| Crystal | Space group | System | Method | Remark | Result |
|---|---|---|---|---|---|
| BaSbAsP | No. 5 | - | LAK | doubtful: it includes the strain energy of another functional's geometry | mixing enthalpy with respect to C2/m BaSbAs₂ and C2/m BaSbP₂ 10.37 meV atom⁻¹ |
| HfSeTe | No. 156 | Bi_Se center (site 1 of 4), on 1 of 16 sublattice sites | r2SCAN+D3(BJ) | - | electronic density of states near the Fermi level (within about 0.4 eV) 0.198 states/eV per atom |
| LaY₄Au₅ | No. 123 | - | r²SCAN | - | a-axis length 3.617 angstrom; cell parameter along the c axis 18.14 angstrom; crystal density 10.35 g cm⁻³; average nearest-neighbour interatomic distance 3.105 angstrom; shortest interatomic contact 3.048 angstrom |
| Ba₂Pt₃Cu | No. 166 | - | SevenNet-0 (machine-learned potential) | - | elastic constant C44 22.65 GPa; Hill-averaged Poisson ratio 0.365; aggregate compressional wave velocity VP 3.279 km/s; polycrystalline shear wave velocity 1.511 km/s; elastic Debye temperature θD 182.0 K |
| HfTiGe | No. 129 | Ti_Ge⁰ center, 24-atom host supercell, chemical potentials taken from the elemental phases | HSE06 | doubtful: it includes the strain energy of another functional's geometry | formation energy E_f 3.79 eV |
| YScO₄ | No. 8 | (010) surface plane, 7.1 Å thick layer | vdW-DF3-opt1 | - | electron affinity (EA) 1.87 eV |
| CoPt₂Ni | No. 139 | (100) surface plane, 7.5 Å thick layer | PBEsol | - | net magnetic moment μ 0.84 μB per atom |
| Ti₄AuZn | No. 123 | (110) surface plane, 4.2 Å thick layer | PBEsol | - | surface energy 1.98 J m⁻² |
| Ti₃VMo₄Pd₄ | No. 107 | - | vdW-DF2 | doubtful: it includes the strain energy of another functional's geometry | formation enthalpy -0.28 eV atom⁻¹ |
| Ti3MoCo2Ge3 | Amm2 | - | r²SCAN | - | formation enthalpy -0.53 eV atom⁻¹ |
| LaZrNi₄Ga₂ | No. 187 | - | PET-OMat-S (machine-learned potential) | - | Hill shear modulus 38.15 GPa; VRH-averaged elastic modulus E 102.0 GPa; elastic constant C11 188.8 GPa; elastic constant C12 90.49 GPa; elastic constant C13 68.30 GPa; elastic constant C33 129.7 GPa |
| Ga₄BiSb₃ | No. 215 | - | r²SCAN | - | electronic density of states near the Fermi level (within about 0.4 eV) 0.037 states/eV per atom; mixing enthalpy with respect to F4̄3m GaSb and F4̄3m GaBi 5.355 meV atom⁻¹ |
| YHf₂Zr₃N₆ | No. 12 | (100) surface plane, 20.6 Å thick layer | HSE06 | doubtful: it includes the strain energy of another functional's geometry | surface energy 1.64 J m⁻² |
| Sn₄Si₂Ge₅N | No. 1 | intermediate pair configuration | r²SCAN | - | minimum N–N separation 2.867 angstrom |
| IrNi₃B₂ | No. 12 | - | r²SCAN | - | formation enthalpy -0.23 eV atom⁻¹ |
| Zn₈CS₇ | No. 186 | large pair separation | r2SCAN+rVV10 | doubtful: it includes the strain energy of another functional's geometry | E(pair) − E(isolated defects) -0.102 eV |